low-density amorphous InGaZnO4 (5.24 g/cm³), Zn atom (neighbours O at 1.88 and 2.19 Å; H at 1.68 Å; nearest metal Ga at 2.54 Å; 1.68 Å from the defect) at an O vacancy holding one H (charge 0; as H on metal; the missing O was bonded to 1 In and 2 Zn; nearest metals Zn at 1.9 Å, In at 2.4 Å, Zn at 2.9 Å, Ga at 3.1 Å and Ga at 3.4 Å) | LAK on r²SCAN geometries (remark: not checked against measurements; a learned potential made the glass; the structure isn't a minimum in HSE06; the isotropic part lacks core polarization; this form is never the stable one in HSE06) | isotropic ⁶⁷Zn hyperfine coupling 333 MHz | principal ⁶⁷Zn hyperfine value (smallest in size) 317 MHz | principal ⁶⁷Zn hyperfine value (middle in size) 320 MHz | principal ⁶⁷Zn hyperfine value (largest in size) 361 MHz